Calculated properties

Mn2VGe (Fm-3m) by r²SCAN → real part of the dielectric function at 633 nm 7.7, imaginary permittivity ε″ at 633 nm 28
orthorhombic Ga2MnAsO8 (Cmmm, #65) by r2SCAN+U → reflectance at a wavelength of 450 nm 20 %, reflectance at a wavelength of 550 nm 17 %, reflectance at a wavelength of 633 nm 13 %, reflectance at a wavelength of 650 nm 13 %
monoclinic Rh2CuSe4 (C2/m, #12) by r²SCAN → formation energy per atom -0.40 eV atom⁻¹
triclinic C18H22CuN4O8 (P-1, #2) by r2SCAN+rVV10 → local magnetic moment on Cu 0.66 μ_B